DFT results

| Formula | Space group | Case | Functional | Remark | Result |
|---|---|---|---|---|---|
| thortveitite-type In₂Si₂O₇ | - | uniaxial strain ε = -2.4% along [010] | r2SCAN | - | largest In–ligand distance in the first coordination shell 2.254 Å; mean strain normal to the load axis 0.750 % |
| B₄AsP₃ | P4̄3m | - | AM05 | - | orientationally averaged effective hole mass (harmonic average) 0.272 m₀; arithmetic mean of the Voigt and Reuss shear moduli 153.7 GPa; Young's modulus E in the Hill approximation 349.9 GPa; ω_max(Γ) of the simulation cell 785.9 1/cm; ΔH_mix relative to BP (F4̄3m) and BAs (F4̄3m) 11.69 meV per atom; Poisson's ratio (Hill) 0.138 |
| Zn₃La₂Ge | Pmm2 | - | SOGGA11 | - | ΔE_f -0.57 eV per atom |
| Cd3Zn3S2Te4 | P3m1 | +1.12% shear strain between [1-100] and [0001] | Stillinger-Weber (force field) | - | lowest optical phonon frequency at Γ (imaginary shown as negative) 30.51 1/cm |
| YSeCl | F4̄3m | - | rSCAN | - | ΔE_f -2.26 eV per atom |
| Ga₂Cr | P6/mmm | - | r2SCAN | without LO-TO splitting | ω_max(Γ) 234 1/cm |
| Rh2ZnGe | P4/mmm | - | LDA | - | density of states within about 0.2 eV of the Fermi energy 0.363 states/eV per atom; average electron speed at the Fermi level 4.586 10⁵ m/s |
| MgZn4S3Se2 | R3m | - | PET-OMAD-S (machine-learned potential) | - | bulk modulus K 66 GPa |
| La₂Mg | Cmcm | - | r2SCAN | - | unit cell dimension a 3.971 Å; b-axis length 17.91 Å; lattice parameter c 5.727 Å; ρ_calc 4.926 g/cm³; average nearest-neighbor distance ⟨d_NN⟩ 3.429 Å; minimum first-shell coordination distance d_min of La 3.417 Å |
| TiHf₂Se₆ | R3̄ | +3% equibiaxial strain in (0001), other strain components zero | rVV10 | without LO-TO splitting | ω_max(Γ) 208 1/cm |
| Al₂GaIn₂P₅ | I4̄m2 | - | PET-MAD-S 1.6 (machine-learned potential) | - | single-crystal elastic constant C44 52.38 GPa; Poisson's ratio (Hill) 0.270; Vickers hardness H_V from an empirical formula 6.028 GPa; aggregate compressional wave velocity V_P 5.799 km/s; S-wave velocity of the polycrystalline material 3.257 km/s; Debye temperature from elastic constants 382.6 K |
| Ba2Ga3Si | P6/mmm | -3% biaxial strain in the (11-20) plane | HSE06 | - | computed band gap 0.00 eV |